Simulation summary

- InAl3Se4 in P63mc, on the lattice of InAl3Te4: HSE06+D3(BJ) calculated bandgap energy 1.21 eV